Calculated properties

Q: What does r²SCAN give for tetragonal AlMo2Nb (P4_2/mmc)?
A: The shear modulus is 111 GPa and the Young's modulus is 285 GPa.

Q: What does r²SCAN give for rhombohedral BiY4NaTe4 (R-3m)?
A: The electrical resistivity of a square nanowire 8 nm wide at 300 K (r2SCAN) is 59.4 μΩ-cm.

Task: estimate the DD-r2SCANH with spin-orbit coupling result for tetragonal Be2GeO4 (I-42d).
Answer: computed VBM–CBM gap 7.81 eV

Task: estimate the r²SCAN result for hexagonal Re2W2CN (P-6m2).
Answer: formation energy per atom -0.18 eV/atom

Task: estimate the Boltzmann equation in r2SCAN+U result for triclinic K2Cu3Se4O12 (P-1) (temperature: 300).
Answer: mean phonon Γ/ω at 300 K (r2SCAN+U BTE) 5.30 % and wave-like tunneling fraction of the lattice thermal conductivity at 300 K from the Boltzmann transport equation with r2SCAN+U 29.00 %

Task: estimate the rev-vdW-DF2 result for Y2Te3 (P2/m).
Answer: volume 34.1 A^3/atom

Q: What does r2SCAN+rVV10 give for Y4Se3S (Pm-3m) (no spin)?
A: The calculated density is 5.64 g/cc, the atomisation energy per atom is 5.65 eV/atom and the DOS(E_F) is 0.482 per eV per atom.

Task: estimate the r²SCAN result for the (121) orthorhombic ScDyS3 surface (Pnma).
Answer: surface energy σ 0.74 J m-2

Q: What does a thermal average over PBEsol's bands (fitted to HSE06's, with spin-orbit coupling) give for chalcopyrite GaCuTe2 (I-42d) (carriers: holes)?
A: The HSE06 hole conductivity mass m*_cond is 0.401 m0.

Q: What does r²SCAN give for the (100) tetragonal AlGaMgSiN4 surface (I-4)?
A: The surface energy σ is 3.39 J m-2.

Task: estimate the r2SCAN with spin-orbit coupling result for monoclinic Sc2Te3 (C2/m).
Answer: band gap calculated with r2SCAN including spin-orbit coupling 0.00 eV

Task: estimate the HSE result for cubic ordered In0.875Al0.125Sb (F-43m).
Answer: computed VBM–CBM gap 0.59 eV